Simulation summary

According to RPBE on r²SCAN geometries, vacancy-assisted copper migration in RuAl [Pm-3m] (on Ru's site, paired with a vacancy of Ru) (remark: the same calculation in r2SCAN missed its lab check; an upper bound) has an activation energy of diffusion at a fixed vacancy concentration of 2.04 eV.
At the PBEsol on r²SCAN geometries level, vacancy-assisted palladium migration in CuAl2 [I4/mcm] (on Al's site, paired with a vacancy of Al) (remark: the same calculation in r2SCAN missed its lab check) shows an activation energy of diffusion at a fixed vacancy concentration of 0.72 eV.